Computed values

| crystal | space group | system | functional | remark | result |
|---|---|---|---|---|---|
| RaFe₂Bi₂ | I4/mmm | - | MS-PBEl | - | N(E) within ~0.2 eV of E_F 0.609 states/eV per atom; spin polarisation in the vicinity of the Fermi level -20.79 %; maximum local spin moment 2.697 μ_B |
| Ti3SSe5 | Cm | - | r2SCAN+rVV10 | - | N(E) within ~0.2 eV of E_F 0.209 states/eV per atom |
| MnFe₄Pd₂Ni | P4/mmm | under uniaxial strain of -1.2% in the [100] direction | r²SCAN | - | N(E) within ~0.2 eV of E_F 0.622 states/eV per atom; spin polarisation in the vicinity of the Fermi level -56.85 %; maximum local spin moment 3.563 μ_B; ΔE vs. the undeformed cell 1.444 meV per atom; uniaxial normal stress (compression negative) -2.933 GPa |
| VW₂Se₆ | P3̄1m | - | r²SCAN | doubtful | N(E) within ~0.2 eV of E_F 0.336 states/eV per atom |
| L12 TiPd₃ | - | -3.6% [111] uniaxial strain, lateral dimensions fixed | rSCAN | - | N(E) within ~0.2 eV of E_F 0.478 states/eV per atom; mean Fermi speed 2.409 10⁵ m/s; ΔE vs. the undeformed cell 24.30 meV per atom; uniaxial normal stress (compression negative) -14.94 GPa |
| BaAg₂ZnPb | Imm2 | - | r²SCAN | - | N(E) within ~0.2 eV of E_F 0.360 states/eV per atom |
| Ti₂CrIr₂CuGa₂ | P4̄m2 | - | GGA-PBEsol | - | N(E) within ~0.2 eV of E_F 0.539 states/eV per atom; spin polarisation in the vicinity of the Fermi level -44.43 %; maximum local spin moment 1.289 μ_B |
| Sc₂Ru₃Co | R3̄m | under uniaxial strain of +2% in the [0001] direction | GGA-PBEsol | - | N(E) within ~0.2 eV of E_F 0.931 states/eV per atom; spin polarisation in the vicinity of the Fermi level -22.13 %; maximum local spin moment 0.453 μ_B; MAE (positive for easy axis) 0.024 meV per atom; E_MCA/V (easy axis positive) 0.248 MJ/m³; m_L (most magnetic element) 0.054 μ_B |
| NiAs-type titanium monotelluride | - | - | r2SCAN+D3(BJ)-ATM | - | N(E) within ~0.2 eV of E_F 0.709 states/eV per atom; mean Fermi speed 2.130 10⁵ m/s |
| Y₂O | P3̄m1 | constrained to the Sc₂O lattice | GGA-PBEsol | - | N(E) within ~0.2 eV of E_F 0.899 states/eV per atom; mean Fermi speed 2.553 10⁵ m/s; shear modulus (VRH average) 35.64 GPa; Young's modulus E in the Hill approximation 100.5 GPa; elastic stiffness c11 299.6 GPa; elastic stiffness c12 125.0 GPa |
| Au₂SnSb | P4/mmm | under uniaxial strain of +0.8% in the [110] direction | HSE | - | N(E) within ~0.2 eV of E_F 0.385 states/eV per atom; mean Fermi speed 12.61 10⁵ m/s |
| CoAg | R3̄m | - | r2SCAN-L | - | N(E) within ~0.2 eV of E_F 0.644 states/eV per atom; mean Fermi speed 4.753 10⁵ m/s; spin polarisation in the vicinity of the Fermi level -57.40 %; maximum local spin moment 1.840 μ_B |